Simulation summary

When a (11-20)-oriented surface of CeCsS2 (space group R-3m) (4.2 Å film) is calculated with rMS-RPBEl, the ionization potential (IP) is 2.41 eV.